First-principles data

pristine Cu(111), ordered monolayer of the phosphonic acid C18H39O3P (R-PO(OH)2 → RPO3H* + ½ H2, R = octadecyl), molecules packed at 5.21 per nm², 2 to a cell / rev-vdW-DF2 (remark: this kind of calculation missed its lab check) / monolayer height, measured from the uncoated surface's highest atom to the molecules' highest atom with H omitted: 23.1 Å